DFT results

Fe3AlH (iron aluminum hydride) (Pm-3m), non-spin-polarized; PBE (remark: doubtful: it includes the strain energy of another functional's geometry); relative energy vs. the run started from ferromagnetic order 333.3 meV per Fe atom
BiFeO3 (bismuth iron oxide) (R3c), non-spin-polarized; LDA+U (remark: doubtful: it includes the strain energy of another functional's geometry); relative energy vs. the run started from ferromagnetic order 1479 meV per Fe atom